{"compound": "monoclinic Nb₃P₄", "space_group": "P2₁/c, no. 14", "method": "r²SCAN+rVV10", "average volume per atom [Å³ per atom]": 16}
{"compound": "copper(II) molybdate-III(010) surface", "space_group": "P1̄, no. 2", "method": "r²SCAN", "ionization energy [eV]": 8.3}
{"compound": "monoclinic Ru₂AgP₃", "space_group": "P2₁/m, no. 11", "method": "r²SCAN+rVV10", "formation enthalpy [eV/atom]": -0.5}
{"compound": "triclinic PdIn₂SiSe₆", "space_group": "P1̄, no. 2", "method": "r²SCAN+rVV10", "average volume per atom [Å³ per atom]": 26}
{"compound": "Fe3Sn", "space_group": "Pm-3m", "method": "PBEsol+DMFT at 600 K with a fixed double counting, paramagnetic", "DMFT gap in the paramagnetic phase [eV]": 0.0, "largest DMFT instantaneous on-site magnetic moment (z component) [Bohr magnetons]": 2.41, "maximum persistent local moment μ_loc (one Cartesian component, paramagnetic DMFT) [Bohr magnetons]": 1.97}
{"compound": "tetragonal Ti₉V₂Co₂NiC₁₁", "space_group": "P4/mmm, no. 123", "method": "r²SCAN", "remark": "the magnetic order is undecided", "total magnetic moment per atom [μ_B/atom]": 0.2}
{"compound": "orthorhombic Hf₆AlP₂", "space_group": "I222, no. 23", "method": "r²SCAN+rVV10", "calculated energy gap [eV]": 0.0}
{"compound": "monoclinic Lu₂Cr₇N₉", "space_group": "C2/m, no. 12", "method": "HSE06", "calculated energy gap [eV]": 2.0}
{"compound": "Cm6NiSbAs", "space_group": "P-6", "method": "r²SCAN", "modulus of elasticity in shear [GPa]": 31, "Young's modulus (Y) [GPa]": 79}
{"compound": "tetragonal RuSb₂O₆", "space_group": "P4₂/mnm, no. 136", "method": "r²SCAN", "remark": "the magnetic order is undecided", "total magnetic moment per atom [μ_B/atom]": 0.0}
{"compound": "LaMg3InAs4", "space_group": "P-42m", "method": "r²SCAN+rVV10", "total magnetic moment per atom [μ_B/atom]": 0.0}
{"compound": "orthorhombic Fe₃B₄", "space_group": "Immm, no. 71", "method": "r²SCAN", "maximum magnetic moment on an individual atom [Bohr magnetons]": 1.82, "magnetisation μ_0M [T]": 0.00, "spin polarization ratio at the Fermi energy (absolute value) [%]": 0.00, "energy of the lowest non-ferromagnetic order relative to the ferromagnetic state [meV per magnetic atom]": -12}
{"compound": "hexagonal ZrTiVMn₃(112̄2) surface", "space_group": "P6₃mc, no. 186", "system": "spin-paired calculation", "method": "PBEsol", "E_surf [J m-2]": 2.9}
{"compound": "Mg2CoIr5B2", "space_group": "P4/mbm", "method": "r²SCAN", "formation enthalpy [eV/atom]": -0.4}
{"compound": "monoclinic AuVSe₃", "space_group": "P2/m, no. 10", "method": "r²SCAN+rVV10", "formation enthalpy [eV/atom]": -0.5}
{"compound": "monoclinic Cr(BF₄)F", "space_group": "C2/c, no. 15", "method": "r²SCAN+U", "modulus of elasticity in shear [GPa]": 7, "Young's modulus (Y) [GPa]": 17}